Calculated properties

Crystal & Space group & System & Theory & Remark & Result \\
\hline
a-Al$_2$O$_3$ (7.2 OH/nm²) & - & reaction OH* + tBuCOOH → O2CtBu* + H2O (tBuCOOH = pivalic acid), A = 1.11 nm² per cell & rev-vdW-DF2//r2SCAN+rVV10 & r2SCAN+rVV10 missed its lab check on barriers; includes a surface proton's move; one patch of a glass that a learned potential made; the slab has a lower form & activation energy from the adsorbed state 0.40 eV \\
gaseous SiH2I2 & - & 10 Pa in 100 Pa of N2 & unimolecular rate theory on r2SCAN-D4//PBE0-D3(BJ) & the same calculation in ωB97M-V missed its lab check on main-group rates & log10 of the total first-order rate constant for one-step unimolecular decomposition, in s⁻¹, at 100 °C -21.4; log10 of the total first-order rate constant for one-step unimolecular decomposition, in s⁻¹, at 200 °C -14.1; log10 of the total first-order rate constant for one-step unimolecular decomposition, in s⁻¹, at 300 °C -9.3; log10 of the total first-order rate constant for one-step unimolecular decomposition, in s⁻¹, at 400 °C -6.1; thermal decomposition temperature, defined by k = 0.01 s⁻¹ for total one-step unimolecular decomposition 600 °C \\
bare W(110) & - & reaction Hf(MeCp)2Me(OMe) → Hf(MeCp)2(OMe)* + Me* (Hf(MeCp)2Me(OMe) = methoxo(methyl)bis(methylcyclopentadienyl)hafnium) at a full inhibitor layer of butanal (bound by butanal → C4H7O* + ½ H2; 4.0 per nm²), less one molecule per cell,, 1.48 nm² cell, gas at 10 Pa & transition-state theory on rev-vdW-DF2//r2SCAN+rVV10 & not checked against measurements; from a constrained structure, not a true saddle; the inhibitors move aside, over an unknown barrier; the product can fall back, so it assumes a further step that takes 1 s; with estimated vibrations & log10 of the site-normalised net rate (s⁻¹) at 150 °C, parallel reactions not considered -37.2; log10 of the site-normalised net rate (s⁻¹) at 250 °C, parallel reactions not considered -33.4; log10 of the site-normalised net rate (s⁻¹) at 350 °C, parallel reactions not considered -30.8 \\
bond scission in a free Mg(CF$_3$)Cl molecule to form MgCl and CF$_3$ & - & - & B2GP-PLYP-D3(BJ)//ωB97X-D3(BJ) & not checked against measurements & bond dissociation energy at 0 K 2.69 eV \\
Pca21-phase ZrO$_2$ with silicon on 6.25% of its cation sites and charge-uncompensated vacancies on 3.12% of its O sites & - & zero stress, one Zr$_{30}$Si$_2$O$_{62}$ special quasirandom structure (SQS) & r2SCAN meta-GGA & not checked against measurements & mean static dielectric constant at fixed strain 26.1; direction-averaged optical permittivity 5.27; static dielectric constant along the long a axis at fixed strain 20.5; static dielectric constant along b at fixed strain 27.9; static dielectric constant along the polar c axis at fixed strain 29.8 \\
bond-breaking step that turns adsorbed SiH$_2$F into adsorbed SiH$_2$ plus fluorine adatom on Ni/Si-terminated NiSi(111) & - & - & rev-vdW-DF2 & not checked against measurements & energy of reaction with all species adsorbed separately -0.50 eV \\
Si(100)-(2×1), with one H on each dimer atom versus methylated amorphous SiO2 (a model of SiOCH), with 2.8 Si-CH3 and 1.4 OH per nm² & - & initial uptake of SiH2I2 after the inhibitor (dimethylamino)trimethylsilane (100 Pa; a full layer wherever it stays), precursor partial pressure 10 Pa & transition-state theory on optB88-vdW//r2SCAN+rVV10 (no better than guessing on published processes) & r2SCAN+rVV10 missed its lab check on sticking probabilities; first steps on ideal surfaces, not a film's selectivity; one patch of a glass that a learned potential made; the limits are for a further step that takes 1 s or no time; the slab may have a lower form; this approach missed its lab check on selectivity; uptake on H-terminated Si is rough; uptake on SiOCH may be too low & lower bound on log10 of the ratio of the uptake rate on H-terminated Si to that on SiOCH at 250 °C -2.4; lower bound on log10 of the ratio of the uptake rate on H-terminated Si to that on SiOCH at 400 °C -1.6; lower bound on log10 of the ratio of the uptake rate on H-terminated Si to that on SiOCH at 550 °C -1.1; upper limit of the log10 uptake rate ratio, H-terminated Si vs. SiOCH, at 250 °C -0.4; upper limit of the log10 uptake rate ratio, H-terminated Si vs. SiOCH, at 400 °C 0.0; upper limit of the log10 uptake rate ratio, H-terminated Si vs. SiOCH, at 550 °C 0.2 \\
O interstitial defect in amorphous In$_2$O$_3$ & - & charge -2, as an oxide ion, with O bonded to In at 2.10 Å, In at 2.12 Å, In at 2.18 Å & r2SCAN meta-GGA & a learned potential made the glass & highest harmonic vibrational frequency of the defect atoms (host fixed) 536 cm⁻¹; net Bader charge of that oxygen atom -1.27 e \\
zinc(II) oxide & - & Si replacing Zn paired with a Zn vacancy, charge +2, spin 1, about Cs symmetry, nucleus: O with 4 Zn at 1.95 to 1.99 Å, 3.02 Å from the atom with the most spin, mean of 2 alike & HSE06 hybrid DFT & - & ¹⁷O A-tensor eigenvalue of smallest magnitude 0.80 MHz; intermediate-magnitude principal value of the ¹⁷O hyperfine tensor 0.82 MHz; ¹⁷O A-tensor eigenvalue of largest magnitude -8.79 MHz; core-polarization contribution to the ¹⁷O isotropic hyperfine coupling constant 2.67 MHz \\
organosilicate glass (SiCOH) with CH3/Si = 1/3 (Si$_{30}$C$_{10}$O$_{55}$H$_{30}$ model) & - & reaction Si-O + H2O → Si-OH + H-O of one molecule with one Si-O bond, one representative site, d(Si–O) = 1.62 Å, ∠Si–O–Si = 132°, attacked Si bound to 4 O, leaving O to 2 Si & transition-state theory on r2SCAN+rVV10 & not checked against measurements; the glass is a bond-switching model; may be several orders of magnitude too high; no tunnelling or back reaction & log10 of the reaction rate constant k in s⁻¹ at 25 °C, starting from the molecular precursor state beside the bond -20.0; log10 per-bond rate (s⁻¹, equilibrated with 1 bar of gas, 25 °C) -20.2 \\
InGaZnO4 (R3m) with Se on 6.25% of the O sites (3.1×10²¹ cm⁻³) & - & crystal with Ga and Zn in separate layers, periodic array of neutral dopants, site beside 1 Ga and 3 Zn, at the undoped r2SCAN lattice, site symmetry 3m, no spin-orbit coupling & LAK on r2SCAN geometries & not checked against measurements; another form is close in energy, and other methods may prefer it; the valence band edge is ill-defined & calculated mean energy of the lowest impurity band in the gap (above the valence band edge) 0.16 eV; calculated bottom of the lowest impurity band in the gap (above the valence band edge) 0.01 eV; calculated top of the lowest impurity band in the gap (above the valence band edge) 0.65 eV; filling of the lowest impurity band in the gap 100 %; share on Se of the lowest impurity band in the gap 30 %; share on Se's neighbors of the lowest impurity band in the gap 19 % \\
the aqueous conversion of [Ta(C10H12N2O8)(OH)(H2O)] (square antiprismatic, singlet, ligand bound by 2 amine N and 4 carboxyl O) to [Ta(C10H12N2O8)(OH)] (pentagonal bipyramidal, singlet, ligand bound by 2 amine N and 4 carboxyl O) & - & balanced by liquid water; ligand, in any protonation state: ethylenediaminetetraacetate & LC-ωPBE-D3(BJ)/SMD//B3LYP-D4 with no outer waters & not checked against measurements & standard Gibbs energy change (ΔG°, 25 °C) -16.6 kJ mol⁻¹ \\
Si-terminated PtSi(011) with one Pt atom 1.0 Å below the surface replaced by Mo & - & indexed with b < a < c & rev-vdW-DF2 & - & vertical position of Mo above the clean surface's outermost atoms -0.71 Å; Mo off-centering distance 0.27 Å; nearest Mo–Si separation 2.42 Å; nearest Mo–Pt separation 2.93 Å; QTAIM charge of Mo 0.22 e; maximum displacement of the host atoms 0.17 Å \\
a-InGaZnO$_4$ (cooling rate 3 K/ps) & - & Ga atom (bonded to 4 O at 1.82 to 1.88 Å), quenched structure 5, no defects & LAK on r2SCAN geometries & such values missed their lab check; a learned potential made the glass & ⁷¹Ga QCC (C_Q) 12.1 MHz \\
the gas-phase dissociative electron attachment e⁻ + SF5Cl → SF5 + Cl⁻ & - & - & ωB97M-V//ωB97X-D3(BJ) & not checked against measurements & thermochemical threshold at 0 K -1.08 eV \\
Li2AuGa & F-43m & - & r2SCAN (VASP) & not checked against measurements & ρ₀λ product (constant mean free path approximation) 8.98 ×10⁻¹⁶ Ω m² \\
m-zirconium oxide & - & Pd interstitial defect & DD-RSH-CAM & a lower state may be missing; a further charge may be stable; the carriers may be the host's own; a charge may not be stable; this method missed its lab check & highest thermodynamically stable charge state 4 e \\
clean (10-10)-oriented AlN surface & - & C atom (in CH3AlCl; bonded to 3 H and Al) of reacted AlMe2Cl (split into CH3AlCl (on Al and N) and CH3 (on Al)), θ = 1.08 nm⁻² & PBEsol ΔSCF on r2SCAN+rVV10 geometries & its lab check passed, but had no case like this; other products may be lower & C 1s XPS peak position on a binding-energy scale zeroed at the adsorbate-free surface's vacuum level and calibrated with one measured line 288.48 eV \\
three-pulse thermal ALD process for MoSi$_2$ with MoBr$_4$ first, SiCl$_4$ second and H$_2$ third on Si-terminated tetragonal MoSi$_2$(112) & - & doses: 10 Pa for 2 s then 100 Pa for 10 s then 100 Pa for 10 s, with 5 s purges & a mean-field microkinetic model on optB88-vdW//rev-vdW-DF2 (worse than guessing on published processes) & this model missed its lab check; growth from the precursor alone may be false; some by-products' volatility is assumed; no growth of MoSi2, with solid MoBr2 favoured; that may be false, as this functional puts deposition too far uphill; not yet steady & net Mo deposition per ALD cycle at 200 °C 0.00 atoms/nm²; net Si deposition per ALD cycle at 200 °C 0.00 atoms/nm² \\
amorphous In-Ga oxide (In:Ga = 3:1) & - & O atom (bonded to 4 In; 2.32 Å from the defect) at an O vacancy holding two H (charge 0; as two H on metals; the missing O was bonded to 3 In; nearest metals In at 1.9 Å, In at 2.1 Å, In at 2.1 Å, In at 3.7 Å and In at 3.7 Å) & r2SCAN meta-GGA & such values missed their lab check; a learned potential made the glass & C_Q (e²qQ/h) of ¹⁷O -1.94 MHz; quadrupolar asymmetry 0.69 \\
gas-phase dissociative ionization e⁻ + GeMe3(OMe) → GeMe2(OMe)⁺ + CH3 + 2 e⁻ & - & - & ωB97M-V//ωB97X-D3(BJ) & not checked against measurements & thermochemical threshold at 0 K 9.71 eV \\
a-SiO$_2$ (4.1 OH/nm²) & - & Mo(CO)6 adsorbed on a full inhibitor layer of pivalic acid (bound by tBuCOOH + OH* → C5H9O2* + H2O; 2.8 per nm²), A = 1.45 nm² per cell & rev-vdW-DF2//r2SCAN+rVV10 & not checked against measurements; one patch of a glass that a learned potential made; the slab has a lower form & molecular adsorption energy (negative if bound) -0.48 eV \\
brookite cell of 8 TiO$_2$ units with germanium on 4 of its titanium sites & - & a single unstressed quasi-random cell & r2SCAN+rVV10 & this method missed its lab check; these methods wrongly put other TiO2 phases below rutile; the brookite cell's phonons weren't tested & ΔE$_{tot}$ w.r.t. the rutile-type phase 62.6 meV per formula unit \\
the gas-phase ion-pair formation e⁻ + SiMe3(SMe) → SiMe2(SMe)⁺ + CH3⁻ + e⁻ & - & - & ωB97M-V//ωB97X-D3(BJ) & not checked against measurements & thermochemical threshold at 0 K 9.79 eV \\
gas-phase dissociative electron attachment e⁻ + AlEt2Cl → AlEt2 + Cl⁻ & - & - & B2GP-PLYP-D3(BJ)//ωB97X-D3(BJ) & not checked against measurements & thermochemical threshold at 0 K 1.71 eV \\
a-Si$_3$N$_4$ with an areal density of 4.3 per nm² for NH$_2$ and 4.3 per nm² for NH & - & reaction N-H* + MoO2Br2 → N-MoO2Br* + HBr, 1.16 nm² supercell, gas pressure 10 Pa & transition-state theory on optB88-vdW//r2SCAN+rVV10 & r2SCAN+rVV10 missed its lab check on sticking probabilities; its edge-sharing tetrahedra may be unusually reactive; one patch of a glass that a learned potential made; the adsorbed by-product has given its proton to another atom; the slab has a lower form; with estimated vibrations & log10 of the site-normalised net rate (s⁻¹) at 150 °C, parallel reactions not considered 1.7; log10 of the site-normalised net rate (s⁻¹) at 250 °C, parallel reactions not considered 3.7; log10 of the site-normalised net rate (s⁻¹) at 350 °C, parallel reactions not considered 3.5; log10 of the site-normalised net rate (s⁻¹) at 450 °C, parallel reactions not considered 3.3 \\
second intermediate in the aqueous cleavage of the Si-Si bond of Si(OH)2F-SiH3 (a cluster model of silicon) by OH⁻ & - & 3 further explicit waters, etchant at 1 mol/L, associative path; at this point: with the bond broken and a new group on the center & ωB97M-V/SMD//B3LYP-D4 & - & net atomic charge of the silicon centre from intrinsic atomic orbitals 1.98 e; charge of the departing Si atom in the intrinsic atomic orbital basis -0.23 e \\
otherwise hydrogen-covered silicon (001)-(2×1) surface & - & reaction GeH3* → GeH* + H2(g) (elimination from an adsorbed fragment; the group's H leaves with one of its own H atoms) at the two atoms of one dimer (Ge-GeH3 and Ge-H), A = 2.36 nm² per surface cell & ωB97M-V//r2SCAN+rVV10 & not checked against measurements; a lower path may exist & activation barrier 2.01 eV; reverse barrier from the adsorbed products 0.67 eV \\
acetylacetonate (acac) adlayer on Al/Co-terminated CoAl(110) & - & 1.6 nm² cell, acac: acetylacetonate & rev-vdW-DF2 & the program warned about an electronic state & electron work function at a surface coverage of 0.6 nm⁻² 4.45 eV; q$_{Bader}$ per adsorbate (average, 0.6 nm⁻²) -1.94 e; electron work function at a surface coverage of 1.9 nm⁻² 3.85 eV; q$_{Bader}$ per adsorbate (average, 1.9 nm⁻²) -1.96 e \\
gas-phase reaction Si3H8 → SiH3SiHSiH3 + H & - & - & ωB97M(2)//PBE0-D3(BJ) & not checked against measurements & Δ$_r$H(298 K) 363.9 kJ mol⁻¹ \\
gas-phase reaction Cu(Me-amd)2 + H2O → Cu(OH)(Me-amd) + HMe-amd & - & Me-amd: N,N'-dimethylacetamidinato & transition-state theory on r2SCAN-D4//PBE0-D3(BJ) & not checked against measurements; the saddle lies below the separated products; the reactants first form a complex; the barrier from the reactants' complex may be much higher & log10 of the rate per molecule in s⁻¹ at a co-reactant partial pressure of 100 Pa and 200 °C 3.0; log10 of the rate per molecule in s⁻¹ at a co-reactant partial pressure of 100 Pa and 300 °C 2.9; log10 of the rate per molecule in s⁻¹ at a co-reactant partial pressure of 100 Pa and 400 °C 2.8 \\
rock salt Ga0.75Sc0.25N with Gd on 8.33% of the cation sites & - & stress-free, one quasi-random Ga32Sc12Gd4N48 cell & GGA-PBEsol & not checked against measurements & cell length a 4.379 Å \\